r2SCAN+U predicts that chromium(II) fluoride (CrF2) (P4_2/mmc, no. 131) has an E_f of -2.56 eV per atom. In the lab, CrF2 (P21/c) shows a formation enthalpy of -778 kJ/mol (298 K). r²SCAN predicts that KIrPtSb2 (P4/nmm, no. 129) has an E_f of -0.39 eV per atom. r2SCAN+rVV10 gives PbCl2·2H2O (P2_1, no. 4) an E_f of -1.19 eV per atom. HSE gives SrBe2F6 (I4/mcm, no. 140) an E_f of -3.60 eV per atom. r2SCAN+rVV10 gives LiAuI3Cl (Pc) (no spin) an E_f of -0.64 eV per atom. r²SCAN predicts that garnet-type Na3Sc2V3O12 has an E_f of -2.89 eV per atom. r2SCAN+rVV10 gives Ti6Os2Zn (Fmmm, no. 69) an E_f of -0.41 eV per atom. r2SCAN+U gives Rb2Mn2O3(SeO4)2 (R3, no. 146) an E_f of -1.30 eV per atom. HSEsol predicts that AlBS3 (P6_1, no. 169) has an E_f of -0.84 eV per atom. r²SCAN gives molybdenum dinitride (MoN2) (P6_3/mmc, no. 194) an E_f of -0.41 eV per atom. r2SCAN+rVV10 gives ZnInAlTe4 (I-4, no. 82) an E_f of -0.51 eV per atom. GGA-PBE predicts that KSiF5 (P4_2/mmc, no. 131) has an E_f of -3.09 eV per atom. r²SCAN gives Na2Cu4Te3 (P-3m1, no. 164) an E_f of -0.25 eV per atom. r²SCAN predicts that Zn2Sn2AsP3 (P3m1, no. 156) has an E_f of -0.21 eV per atom. r²SCAN gives LaRhPtAl (Cmcm, no. 63) an E_f of -1.12 eV per atom. r2SCAN+rVV10 gives BaHgBr2 (Fm-3m) an E_f of -1.78 eV per atom.